Simulation summary

| Crystal | Symmetry | Functional | Result |
|---|---|---|---|
| tetragonal HfCoSr2O6 | P4/mmm | r2SCAN+U | width of hyperbolic range 0.17 eV; mean interband ε2 from 800 to 2500 nm 2.3 |
| cubic SnZnPdRh | F-43m | r2SCAN meta-GGA | electrons per atom (filled shells, Rh 4d) 8.7; band centre from the Fermi level (filled shells, Rh 4d) -2.57 eV; electrons per atom (filled shells, Pd 4d) 9.4; band centre from the Fermi level (filled shells, Pd 4d) -3.72 eV; electrons per atom (filled shells, Zn 3d) 10; band centre from the Fermi level (filled shells, Zn 3d) -7.76 eV |
| monoclinic TcLaO4Cl | C2/m | r2SCAN meta-GGA | volume 19.3 Å³ per atom |
| rhombohedral InNi2BiO6 | R3 | r2SCAN+U | field gradient Vzz (Bi) 8.96 ×10²¹ V/m²; field gradient's asymmetry (Bi) 0.00; quadrupole coupling size (Bi) 91.5 MHz; highest NQR line (Bi) 15.2 MHz; field gradient Vzz (In) 6.68 ×10²¹ V/m²; field gradient's asymmetry (In) 0.00 |
| PbHCl3 | P-1 | r2SCAN+rVV10 | computed least direct gap with spin-orbit coupling 3.52 eV |
| monoclinic GaRbCl3 | P21/c | r2SCAN+rVV10 | mean Bader basin volume (Rb) 28.2 Å³; mean Bader basin volume (Ga) 14.9 Å³; mean Bader basin volume (Cl) 35.8 Å³ |
| orthorhombic Cu4Hf2ScSi4 | Immm | r2SCAN meta-GGA | field gradient Vzz (Sc) 0.35 ×10²¹ V/m²; field gradient's asymmetry (Sc) 0.43; quadrupole coupling size (Sc) 1.86 MHz; highest NQR line (Sc) 0.392 MHz; field gradient Vzz (Hf) 8.45 ×10²¹ V/m²; field gradient's asymmetry (Hf) 0.57 |
| monoclinic CdNa2Si2S6 | Cc | r2SCAN meta-GGA | mean Bader basin volume (Na) 10.6 Å³; mean Bader basin volume (Cd) 19.6 Å³; mean Bader basin volume (Si) 5.7 Å³; mean Bader basin volume (S) 34.2 Å³ |